crystal, space group, system, theory, remark, result
orthorhombic CoIr₂Mo, Amm2, "neutral missing Ir atom (VIr) (site 2 of 3), 32-atom cell, from the pure elements", DFT-r2SCAN, doubtful, defect formation energy 2.91 eV
Rb2NbCl6, Fm-3m, -, HSEsol, "doubtful: the cells may be in different spin or electronic states, so their differences needn't come from the stated change", density of states within about 0.4 eV of the Fermi level 0.771 states/eV per atom
Pd2P, Fm-3m, "Zn substituting for Pd, 1 in 16", PET-OMat-S (machine-learned potential), -, substitution energy 0.67 eV
Au4In3SnSb4, Cm, "neutral In-on-Sb antisite (site 2 of 4), 36-atom cell, from the pure elements", BEEF-vdW, doubtful: it includes the strain energy of another functional's geometry, defect formation energy -0.63 eV